compound, system, method, Bader charge of the Y atom [e], outward displacement of the Y atom [Å], length of the Y atom's shortest bond to the surface [Å], number of the Y atom's remaining bonds to the surface
(010) YF₃ with one additional YF₃ unit, "added Y atom (originally bonded to 6 F) carrying 1 Cl (the surface has 1 F fewer), 1.66 nm^2 surface supercell", r²SCAN+rVV10, 2.32, -0.04, 2.10, 5